Simulation summary

r²SCAN+D3(BJ) gives Pt2TaSe6 [P-3m1] a D(E) averaged from about 0.4 eV below to about 0.4 eV above EF of 0.236 states/eV per atom.